Compound  System  Functional  Remark  Thermochemical threshold energy at 0 K [eV]
gas-phase ion-pair formation e⁻ + InCl2(dmae) → InCl(dmae)⁺ + Cl⁻ + e⁻  dmae: 2-dimethylaminoethoxo  PBE0-D3(BJ)//ωB97X-D3(BJ)  not checked against measurements  6.97
electron-attachment-induced cleavage of vapor-phase MoO₂ClI into neutral MoO₂Cl and the atomic iodine anion  -  r2SCAN-D4//ωB97X-D3(BJ)  not checked against measurements  0.02
gas-phase DEA reaction Co(O)H₂ + e⁻ → CoH₂⁻ + O  -  B2GP-PLYP-D3(BJ)//ωB97X-D3(BJ)  not checked against measurements; the double hybrid and the other functionals disagree; spin-contaminated; a species has a lower, rearranged form; the neutral has a lower form  0.34
the gas-phase ion-pair formation e⁻ + Os(OH)4 → Os(OH)3⁺ + OH⁻ + e⁻  -  B2GP-PLYP-D3(BJ)//ωB97X-D3(BJ)  not checked against measurements; a ground state's spin is unsure  9.21
the gas-phase ion-pair formation e⁻ + VOBr2 → VBr2⁺ + O⁻ + e⁻  -  PBE0-D3(BJ)//ωB97X-D3(BJ)  not checked against measurements  12.97
the gas-phase dissociative ionization e⁻ + FeCl2(CO)3 → FeCl2(CO)2⁺ + CO + 2 e⁻  -  ωB97M-V//ωB97X-D3(BJ)  not checked against measurements; a ground state's spin is unsure  9.33
gas-phase ion-pair process e⁻ + Si(SiH₃)F → SiF⁺ + SiH₃⁻ + e⁻  -  ωB97M-V//ωB97X-D3(BJ)  not checked against measurements  8.16
gas-phase dissociative electron attachment e⁻ + AlMe2(AsH3) → AlMe(AsH3)⁻ + CH3  -  B2GP-PLYP-D3(BJ)//ωB97X-D3(BJ)  not checked against measurements  2.00
the gas-phase dissociative electron attachment e⁻ + LaCl3(NHMe2) → LaCl3⁻ + HNMe2  -  PBE0-D3(BJ)//ωB97X-D3(BJ)  not checked against measurements  -0.03
the gas-phase dissociative ionization e⁻ + Co(tBu-dad) → Co⁺ + tBu-dad + 2 e⁻  tBu-dad: 1,4-di-tert-butyl-1,4-diazabutadiene  B2GP-PLYP-D3(BJ)//ωB97X-D3(BJ)  not checked against measurements; a ground state's spin is unsure  9.50
the gas-phase ion-pair formation e⁻ + SiMe2F2 → SiMe2F⁺ + F⁻ + e⁻  -  B2GP-PLYP-D3(BJ)//ωB97X-D3(BJ)  not checked against measurements  10.32
gas-phase dissociative ionization e⁻ + Li(Me-amd) → Li + Me-amd⁺ (rearranged) + 2 e⁻  Me-amd: N,N'-dimethylacetamidinato  CCSD(T)//ωB97X-D3(BJ)  not checked against measurements  12.09
dissociative electron ionisation of an isolated CF₃CF₂CH₃ molecule into C₂F₅⁺, neutral CH₃ and 2 outgoing electrons  parent molecule: 1,1,1,2,2-pentafluoropropane  PBE0-D3(BJ)//ωB97X-D3(BJ)  -  13.36
gas-phase electron-impact dissociative ionization e + SO(OH)₂ → S(OH)₂⁺ + O + 2e  parent molecule: sulfurous acid  r2SCAN-D4//ωB97X-D3(BJ)  not checked against measurements  13.72
dissociative (e,2e) reaction of gas-phase BFBr leading to neutral BF and the Br⁺ ion  -  r2SCAN-D4//ωB97X-D3(BJ)  not checked against measurements  14.38
gas-phase ion-pair formation e⁻ + TiF4(py) → TiF4⁻ + pyridine⁺ + e⁻  py: pyridine  r2SCAN-D4//ωB97X-D3(BJ)  not checked against measurements  8.53